Calculated properties

Within r²SCAN, the (111) extrinsic stacking fault in cubic palladium (Pd) (Fm-3m) (remark: rough) is found to have an expansion normal to the fault plane of 0.04 Å.
a body-centered cubic Mo0.667Re0.333 random alloy midway through 1/2[1-11] slip on the (110) plane (no segregation) was studied in r²SCAN (remark: rough), where its expansion normal to the fault plane equals 0.14 Å.
The antiphase boundary on (110) in ZnTe (F-43m) (after sliding sideways from the ideal structure, under 3% tensile strain along the plane's normal, counting the work against that constant stress) was studied in r²SCAN, where its expansion normal to the fault plane equals 0.159 Å.
The coherent twin interface on the (111) plane in cubic lead (Pb) (Fm-3m) was studied in r²SCAN (remark: rough), where its expansion normal to the fault plane equals 0.01 Å.